La6O8Se (space group R-3, No. 148)
functional: r²SCAN + spin-orbit coupling
valence spin splitting: 0.00 meV
valence spin splitting coefficient α: 0.00 eV Å
conduction spin splitting: 0.00 meV
conduction spin splitting coefficient α: 0.00 eV Å

KCaLaCl6 (space group P-31c)
functional: r²SCAN + spin-orbit coupling
valence spin splitting: 0.00 meV
valence spin splitting coefficient α: 0.00 eV Å
conduction spin splitting: 0.00 meV
conduction spin splitting coefficient α: 0.00 eV Å

magnesium indium selenide (MgIn2Se4) (space group P-1, No. 2)
functional: r²SCAN + spin-orbit coupling
valence spin splitting: 0.00 meV
valence spin splitting coefficient α: 0.00 eV Å
conduction spin splitting: 0.00 meV
conduction spin splitting coefficient α: 0.00 eV Å

Cs2KInAs2 (space group Ibam)
functional: r²SCAN + spin-orbit coupling
valence spin splitting: 0.00 meV
valence spin splitting coefficient α: 0.00 eV Å
conduction spin splitting: 0.00 meV
conduction spin splitting coefficient α: 0.00 eV Å

cesium rubidium gold sulfide CsRb3Au6S5 (space group P31m, No. 157)
functional: r²SCAN + spin-orbit coupling
valence spin splitting: 0.00 meV
conduction spin splitting: 2 meV

Sr2ZrF8 (space group I-42m)
functional: r²SCAN + spin-orbit coupling
valence spin splitting: 5 meV
conduction spin splitting: 0.00 meV

NbS4 (space group C2/c)
functional: r²SCAN + spin-orbit coupling
valence spin splitting: 0.00 meV
valence spin splitting coefficient α: 0.00 eV Å
conduction spin splitting: 0.00 meV
conduction spin splitting coefficient α: 0.00 eV Å

AlNS2Cl6 (space group P21/m, No. 11)
functional: r²SCAN + spin-orbit coupling
valence spin splitting: 0.00 meV
valence spin splitting coefficient α: 0.00 eV Å
conduction spin splitting: 0.00 meV
conduction spin splitting coefficient α: 0.00 eV Å

ordered KNa0.5Li0.5O (space group Ibam, No. 72)
functional: r²SCAN + spin-orbit coupling
valence spin splitting: 0.00 meV
valence spin splitting coefficient α: 0.00 eV Å
conduction spin splitting: 0.00 meV
conduction spin splitting coefficient α: 0.00 eV Å

KBa2P5O15 (space group Pc, No. 7)
functional: r²SCAN + spin-orbit coupling
valence spin splitting: 0.00 meV
conduction spin splitting: 0.00 meV

MoSBr (space group F-43m, No. 216)
functional: r²SCAN + spin-orbit coupling
valence spin splitting: 110 meV
conduction spin splitting: 0.00 meV

C11H10ClN3O (space group P-1, No. 2)
functional: r²SCAN + spin-orbit coupling
valence spin splitting: 0.00 meV
valence spin splitting coefficient α: 0.00 eV Å
conduction spin splitting: 0.00 meV
conduction spin splitting coefficient α: 0.00 eV Å

ordered Cd0.5Zn0.5S (space group Pmn21, No. 31)
functional: r²SCAN + spin-orbit coupling
valence spin splitting: 0.00 meV
conduction spin splitting: 0.00 meV

ordered LiI0.25Br0.5Cl0.25 (space group Pmn21, No. 31)
functional: r²SCAN + spin-orbit coupling
valence spin splitting: 0.00 meV
conduction spin splitting: 0.00 meV

rubidium barium aluminum hydride RbBaAlH6 (space group F-43m, No. 216)
functional: r²SCAN + spin-orbit coupling
valence spin splitting: 0.00 meV
conduction spin splitting: 0.00 meV

iron antimonide FeSb4 (space group C2221, No. 20)
functional: r²SCAN + spin-orbit coupling
valence spin splitting: 110 meV
conduction spin splitting: 59 meV

C2H12F5N6Sb (space group C2/m)
functional: r²SCAN + spin-orbit coupling
valence spin splitting: 0.00 meV
valence spin splitting coefficient α: 0.00 eV Å
conduction spin splitting: 0.00 meV
conduction spin splitting coefficient α: 0.00 eV Å

C11H19NO8 (space group P21, No. 4)
functional: r²SCAN + spin-orbit coupling
valence spin splitting: 0.00 meV
conduction spin splitting: 0.00 meV

C12H11NO2S2 (space group P-1, No. 2)
functional: r²SCAN + spin-orbit coupling
valence spin splitting: 0.00 meV
valence spin splitting coefficient α: 0.00 eV Å
conduction spin splitting: 0.00 meV
conduction spin splitting coefficient α: 0.00 eV Å

cesium mercury zinc fluoride Cs3HgZn2F9 (space group P-3m1, No. 164)
functional: r²SCAN + spin-orbit coupling
valence spin splitting: 0.00 meV
valence spin splitting coefficient α: 0.00 eV Å
conduction spin splitting: 0.00 meV
conduction spin splitting coefficient α: 0.00 eV Å

NaH (space group Fm-3m)
functional: r²SCAN + spin-orbit coupling
valence spin splitting: 0.00 meV
valence spin splitting coefficient α: 0.00 eV Å
conduction spin splitting: 0.00 meV
conduction spin splitting coefficient α: 0.00 eV Å

monoclinic hafnium fluoride
functional: r²SCAN + spin-orbit coupling
valence spin splitting: 0.00 meV
valence spin splitting coefficient α: 0.00 eV Å
conduction spin splitting: 0.00 meV
conduction spin splitting coefficient α: 0.00 eV Å

strontium calcium zinc selenide SrCa2ZnSe4 (space group Cmcm, No. 63)
functional: r²SCAN + spin-orbit coupling
valence spin splitting: 0.00 meV
valence spin splitting coefficient α: 0.00 eV Å
conduction spin splitting: 0.00 meV
conduction spin splitting coefficient α: 0.00 eV Å

CsSbP2S7 (space group C2, No. 5)
functional: r²SCAN + spin-orbit coupling
valence spin splitting: 12 meV
conduction spin splitting: 48 meV
conduction spin splitting coefficient α: 0.30 eV Å

CsAuI2Cl (space group I4/mmm, No. 139)
functional: r²SCAN + spin-orbit coupling
valence spin splitting: 0.00 meV
valence spin splitting coefficient α: 0.00 eV Å
conduction spin splitting: 0.00 meV
conduction spin splitting coefficient α: 0.00 eV Å

ZrHSeCl (space group R3m)
functional: r²SCAN + spin-orbit coupling
valence spin splitting: 190 meV
conduction spin splitting: 46 meV

K3Li(SeO3)2 (space group P-3m1)
functional: r²SCAN + spin-orbit coupling
valence spin splitting: 0.00 meV
valence spin splitting coefficient α: 0.00 eV Å
conduction spin splitting: 0.00 meV
conduction spin splitting coefficient α: 0.00 eV Å

sodium cadmium silicide Na6CdSi2 (space group C2/m, No. 12)
functional: r²SCAN + spin-orbit coupling
valence spin splitting: 0.00 meV
valence spin splitting coefficient α: 0.00 eV Å
conduction spin splitting: 0.00 meV
conduction spin splitting coefficient α: 0.00 eV Å

thallium indium fluoride TlInF2 (space group P4mm, No. 99)
functional: r²SCAN + spin-orbit coupling
valence spin splitting: 0.00 meV
valence spin splitting coefficient α: 0.05 eV Å
conduction spin splitting: 0.00 meV

SrSb2Se4 (space group Cmcm, No. 63)
functional: r²SCAN + spin-orbit coupling
valence spin splitting: 0.00 meV
valence spin splitting coefficient α: 0.00 eV Å
conduction spin splitting: 0.00 meV
conduction spin splitting coefficient α: 0.00 eV Å

KNH2SeO3 (space group P21/c, No. 14)
functional: r²SCAN + spin-orbit coupling
valence spin splitting: 0.00 meV
valence spin splitting coefficient α: 0.00 eV Å
conduction spin splitting: 0.00 meV
conduction spin splitting coefficient α: 0.00 eV Å

cesium sodium palladium hydride CsNaPdH2 (space group I4mm, No. 107)
functional: r²SCAN + spin-orbit coupling
valence spin splitting: 0.00 meV
valence spin splitting coefficient α: 0.13 eV Å
conduction spin splitting: 23 meV